Computed values

interstitial O near the a-HfO2/a-InGa3Zn2O8 interface, a-InGa3Zn2O8, 0.3 Å from interface 1, bonding 1 O + 2 Zn (charge +1) / 2 Hf + 2 Zn (charge -2) by HSE (remark: one site in one model; shallow levels aren't counted; includes a wider rearrangement of the stack) => stable charge state at the a-InGa3Zn2O8 VBM 1 e, equilibrium defect charge in the n-type limit, EF = EC of amorphous InGa3Zn2O8 -2 e